Calculated properties

formula	symmetry	method	result
monoclinic Na2NiF5	C2/c	r2SCAN+U	rms atomic displacement of sodium per Cartesian direction at 298 K 0.138 Å; rms atomic displacement of nickel per Cartesian direction at 298 K 0.097 Å; rms atomic displacement of fluorine per Cartesian direction at 298 K 0.146 Å
monoclinic SrPb2O2Se	P21/m	r2SCAN	rms atomic displacement of strontium per Cartesian direction at 298 K 0.112 Å; rms atomic displacement of lead per Cartesian direction at 298 K 0.115 Å; rms atomic displacement of oxygen per Cartesian direction at 298 K 0.114 Å; rms atomic displacement of selenium per Cartesian direction at 298 K 0.152 Å
orthorhombic K5ThF9	Cmc21	r2SCAN	rms atomic displacement of potassium per Cartesian direction at 298 K 0.144 Å; rms atomic displacement of thorium per Cartesian direction at 298 K 0.098 Å; rms atomic displacement of fluorine per Cartesian direction at 298 K 0.163 Å
orthorhombic LiCaAs	Pnma	r2SCAN	rms atomic displacement of lithium per Cartesian direction at 298 K 0.122 Å; rms atomic displacement of calcium per Cartesian direction at 298 K 0.099 Å; rms atomic displacement of arsenic per Cartesian direction at 298 K 0.089 Å
Ti8GeSi7	P-1	r2SCAN	rms atomic displacement of titanium per Cartesian direction at 298 K 0.062 Å; rms atomic displacement of germanium per Cartesian direction at 298 K 0.062 Å; rms atomic displacement of silicon per Cartesian direction at 298 K 0.064 Å
monoclinic LiGaW2O8	P2/c	r2SCAN	rms atomic displacement of lithium per Cartesian direction at 298 K 0.133 Å; rms atomic displacement of gallium per Cartesian direction at 298 K 0.070 Å; rms atomic displacement of tungsten per Cartesian direction at 298 K 0.062 Å; rms atomic displacement of oxygen per Cartesian direction at 298 K 0.079 Å
tetragonal Al2TeSe4	I4/m	r2SCAN+rVV10	rms atomic displacement of aluminum per Cartesian direction at 298 K 0.105 Å; rms atomic displacement of tellurium per Cartesian direction at 298 K 0.110 Å; rms atomic displacement of selenium per Cartesian direction at 298 K 0.103 Å
monoclinic Ba3Zr2VO9	C2/m	r2SCAN+U	rms atomic displacement of barium per Cartesian direction at 298 K 0.077 Å; rms atomic displacement of zirconium per Cartesian direction at 298 K 0.056 Å; rms atomic displacement of vanadium per Cartesian direction at 298 K 0.060 Å; rms atomic displacement of oxygen per Cartesian direction at 298 K 0.084 Å